DFT results

Formula & Space group & Functional & Result & expt. \\
\hline
orthorhombic gallium ferrite & Pna2_1 & r2SCAN+U & density 5.51 g/cm³; energy above competing phases 10 meV/atom & density = 5.53 g/cm³ (orthorhombic, single crystal, X-ray density, Ga(2-x)Fe(x)O3 with x near 1, X-ray diffraction) \\
ordered Ga2Se0.5S2.5 & Pmm2 & r2SCAN+rVV10 & energy of formation -0.79 eV per atom & - \\
Li2MgCdBi2 & P-4m2 & DFT-HSE06 & computed band gap 0.35 eV & - \\
Na2TeCl6 & R-3 & G0W0 with spin-orbit coupling & computed band gap 4.74 eV & - \\
AgCa3O6Os & R-3c & DFT-r2SCAN & density 6.03 g/cm³; energy above competing phases 90 meV/atom; cohesive energy 5.30 eV/atom & - \\
BaZnSe2 & Pnma & r2SCAN+rVV10 & energy of formation -1.58 eV per atom & - \\
AsCaI2Rb3 & R3m & DFT-r2SCAN & volume 44.5 Å³ per atom & - \\
GdCoC4 & Cmmm & DFT-r2SCAN & density 6.25 g/cm³; energy above competing phases 310 meV/atom; cohesive energy 6.46 eV/atom; states at Fermi level 0.16 per eV per atom & - \\
CePtSi2 & Cmcm & DFT-r2SCAN & net moment 0.00 μB per atom & - \\
BMn3 & P6_322 & DFT-r2SCAN & density 5.88 g/cm³; energy above competing phases 257 meV/atom; cohesive energy 3.95 eV/atom; states at Fermi level 0.58 per eV per atom & - \\
SSb2Se2 & R-3m & r2SCAN+rVV10 & density 5.50 g/cm³; energy above competing phases 24 meV/atom; cohesive energy 3.09 eV/atom & - \\
O3-lithium chromium oxide & - & r2SCAN+U & shear modulus 87.1 GPa; Young's modulus 216 GPa & - \\